HSE06 run on trigonal Al1 As1 B3 Sb3 (P3m1) (remark: without LO-TO splitting) finished: highest phonon wavenumber at q = 0 (without LO–TO splitting) = 643 cm-1
r2SCAN run on tetragonal Mg1 Nb2 Sc1 (P4/mmm) (remark: without LO-TO splitting) finished: highest phonon wavenumber at q = 0 (without LO–TO splitting) = 324 cm-1